First-principles data

rhombohedral Ni2 O6 Te1 Zn1 [R3] / r²SCAN / maximum local magnetic moment 1.62 μ_B / net magnetization 0.00 T / E(lowest non-FM order) − E(FM) -31 meV per magnetic atom
tetragonal vanadium(II) fluoride (VF2) [P42/mnm] / PBE / bulk modulus B 96 GPa
TlPt2S3 [P-3m1] / DD-r2SCANH with spin-orbit coupling / calculated band-gap energy 1.08 eV
TiV4PdSb2 [P-4m2] / r²SCAN / formation enthalpy -0.27 eV per atom
monoclinic F6 Np1 Sr1 [P21/m] / r²SCAN / maximum local magnetic moment 2.61 μ_B / net magnetization 0.00 T / E(lowest non-FM order) − E(FM) -1 meV per magnetic atom
tetragonal Au1 Br1 Ce2 N2 [P4/nmm] / r²SCAN / mean atomic volume 20.4 Å³ per atom
Ni3(BO3)2 [Pnnm] / r2SCAN+U / shear modulus 82.7 GPa / modulus of elasticity in tension 213 GPa
orthorhombic Au1 Na2 Rb1 Si4 [Pmmn] / r2SCAN+rVV10 / formation enthalpy -0.14 eV per atom